First-principles data

1. tetragonal Sr2ZnReO6 (I4/m): r2SCAN colour CIELAB (L*) 49, colour CIELAB (a*) 0.00, colour CIELAB (b*) -7, colour CIELAB (C*) 7